r2SCAN+rVV10 predicts that Rb₂LuInF₆ (space group I4/m, No. 87) has a cell volume per atom of 19.5 Å³/atom. r2SCAN+rVV10 gives TlCrSn₂Se₆ (space group P-31m, No. 162) a cell volume per atom of 29.9 Å³/atom. r2SCAN gives Ga3(AsO4)(PO4)2 (space group I-4) a cell volume per atom of 15.3 Å³/atom. Boltzmann equation in r2SCAN+rVV10 gives La₄N₂Se₃ (space group C2/c, No. 15) a direction-averaged lattice contribution to the thermal conductivity at 300 K from Boltzmann transport theory at the r2SCAN level of 2.55 W/(m K). r2SCAN predicts that NaPaPt₄ (space group F-43m, No. 216) has a cell volume per atom of 18.0 Å³/atom. r2SCAN predicts that Mg3ZnO4 (space group Pm-3m) has a low-frequency dielectric constant of 12.3. G0W0 from r2SCAN (with r2SCAN's spin-orbit coupling added) predicts that MgInCl₃ (space group R3m, No. 160) has a calculated spin-orbit-corrected G0W0 minimum direct gap of 5.74 eV and a calculated offset of the smallest direct gap above the band gap in G0W0 with SOC of 0.00 eV. a thermal average over PBEsol's bands (fitted to HSE06's) gives B2 KH (carriers: holes) a conductivity effective mass of holes from the HSE06 band structure of 0.519 m_0. r2SCAN gives CaEr₄Sn₄Te₁₁ (space group C2/m, No. 12) a density of 6.41 g/cm^3 and a formation energy with respect to competing phases of 36 meV/atom. r2SCAN gives Zn₃BeS₄ (space group Pmm2, No. 25) a density of 3.81 g/cm^3, a formation energy with respect to competing phases of 19 meV/atom and a cohesive energy (E_coh) of 3.53 eV/atom. r2SCAN gives Bi2HgSnF5 (space group P-1) a heat of formation of -1.91 eV/atom. r2SCAN+rVV10, averaged at 300 K predicts that SrPdCl6 (space group R-3m) has a direction-averaged hole mass of 1.72 m_0. r2SCAN gives Sc₂Cr₃Si₄ (space group Pnma, No. 62) a cell volume per atom of 14.6 Å³/atom. r2SCAN+rVV10 predicts that KBeBO3 (space group Cc) has a lowest zone-center optical phonon frequency of 42 cm^-1 and a max. Gamma-point phonon frequency (incl. LO/TO splitting) of 1430 cm^-1. HSE06 gives LiAuI₂ (space group C2/c, No. 15) a calculated VBM–CBM gap of 3.72 eV. r2SCAN predicts that NiSi₄ (space group R-3m, No. 166) has a magnetic moment of 0.00 μ_B/atom. r2SCAN+rVV10 gives PrB₂C₂ (space group P4/mbm, No. 127) a current spin polarisation (positive for majority spin) of 0.0 %, a root mean square Fermi velocity of 7.87 10⁵ m/s, an ωp,min over all directions of 4.94 eV, a resistivity–MFP product of 15.4 10⁻¹⁶ Ω m², a resistivity times electron mean free path along the axis where the product is smallest of 15.1 10⁻¹⁶ Ω m² and a resistivity–mean free path product along the least favorable axis of 16.0 10⁻¹⁶ Ω m². r2SCAN gives TiH₄As₂O₉ (space group Iba2, No. 45) a cell volume per atom of 10.7 Å³/atom. derived from perturbation theory for the dielectric response (r2SCAN) gives LiHg₂InTe₄ (space group I-42m, No. 121) a largest principal refractive index of 3.02 and a mean Born dynamical charge on In of 2.77 e. HSE06 gives WB₂Se₃S (space group Cm, No. 8) a calculated VBM–CBM gap of 1.98 eV. HSE06 predicts that HoCuSnCl₆ (space group P3, No. 143) (remark: 4f levels left out) has a calculated smallest direct band-gap energy Eg,dir of 4.34 eV. r2SCAN predicts that TlInSe₂ (space group P6₃/mmc, No. 194) (remark: without LO-TO splitting) has a top zone-centre optical mode of 204 cm^-1. r2SCAN+rVV10 gives SrSn₄Te₅ (space group I4/m, No. 87) a heat of formation of -0.61 eV/atom. PBEsol gives PdPtCu₂ (space group P-6m2, No. 187) a magnetic moment of 0.00 μ_B/atom.